Calculated properties

Compound & Symmetry & Case & Theory & Remark & Result \\
\hline
Ga3AlBAs5 & Imm2 & Be substituting for Al, 1 in 5 & HSE06 & doubtful: it includes the strain energy of another functional's geometry & substitution energy E_sub 1.06 eV \\
YRhAl4Ge2 & R-3m & neutral rhodium on the germanium site, 32-atom host supercell & PBEsol & - & density of states within about 0.4 eV of the Fermi energy 0.320 states/eV per atom \\
(11-20) TaCoNiSi3 surface & R3m & 5.8 Å thick layer & SOGGA & doubtful: it includes the strain energy of another functional's geometry & E_surf 2.31 J/m² \\
Ba3SiO5 & I4/mcm & selenium atom occupying an oxygen lattice site (next to 1 Si), 1-in-20 replacement & HSE06 & - & cell length a 7.545 Å; unit-cell edge length c 11.19 Å; average distance from the impurity site to its closest neighbour 2.235 Å; relative variation of the volume per atom 6.113 % \\
CaPtAl & P-62m & (10-10) surface, 5.9 Å film & vdW-DF-C09 & doubtful: it includes the strain energy of another functional's geometry & E_surf 1.36 J/m² \\
Pb2FeNbO6 & I4/mmm & Tl substituting for Pb, 1 in 6 & HSE12s & not the ground state; doubtful & total magnetic moment per cell 14.06 Bohr magnetons \\
PtPdTe3Se & P3m1 & 2D sheet, 1-layer & MS-B86bl & doubtful: it includes the strain energy of another functional's geometry & heat of formation -0.35 eV/atom \\
La2PdCu3As4 & C222 & lithium atom occupying a copper lattice site (4-fold site), 1-in-9 replacement & r²SCAN+SOC & - & density of states within about 0.4 eV of the Fermi energy 0.291 states/eV per atom \\
Au3Sb2 & Pbam & - & HSE06 & - & calculated band gap 0.00 eV \\
W3MoS3Se5 & P3m1 & neutral S vacancy (site 2 of 3), 36-atom cell, from the pure elements & optB88-vdW & doubtful: it includes the strain energy of another functional's geometry & ΔEf 3.68 eV \\
(11-20) NaFeH3 surface & P63/mmc & 10.0 Å thick layer & PBEsol & - & slab thickness between the outermost nuclei 9.504 Å; minimum distance between any two atoms 1.670 Å \\
MgGeSb2 & I-42d & - & PBEsol & - & heat of formation -0.03 eV/atom \\
V2MoSe6 & C2/m & - & HSE06+D3(BJ) & - & calculated band gap 0.00 eV \\
(110) MgCu2SiS2Se2 surface & Fmm2 & 11.0 Å thick layer & PBEsol & - & E_surf 0.66 J/m² \\
In2TeSe & R-3m & phosphorus atom occupying a selenium lattice site, P doping level: 14.3% & r2SCAN & - & density of states within about 0.4 eV of the Fermi energy 0.425 states/eV per atom \\
HfZr3CN3 & Pm-3m & neutral N-on-C antisite, 32-atom cell & PBEsol & - & density of states within about 0.4 eV of the Fermi energy 0.306 states/eV per atom \\
Hf2TiN & Immm & (010) surface, 6.1 Å film & r²SCAN+SOC & - & density of states within about 0.2 eV of the Fermi energy 0.698 states/eV per atom \\
Ni4AlGe & Pmc21 & - & HSE06 & - & density of states within about 0.4 eV of the Fermi energy 0.280 states/eV per atom \\
KAuCl2 & C2/m & (100) surface, 12.2 Å film & HSE06 & - & E_surf 0.06 J/m² \\
SrZnSn2 & P21/m & - & vdW-DF2 & - & density of states within about 0.4 eV of the Fermi energy 0.260 states/eV per atom \\
Y8C2BiSb3 & Amm2 & - & HSEsol+SOC & - & density of states within about 0.4 eV of the Fermi energy 0.624 states/eV per atom \\
Nb4Ir5 & I4/mmm & - & MACE-MPA-0 (machine-learned potential) & - & heat of formation -0.46 eV/atom \\
MgMn2SnO6 & R3 & - & r²SCAN+rVV10 & - & largest single-site spin moment (m_max) 4.091 Bohr magnetons \\
In2GaTe2Se & I4mm & neutral tellurium on the gallium site, supercell size: 30 atoms, reference: pure elements & PBEsol & - & ΔEf 0.65 eV \\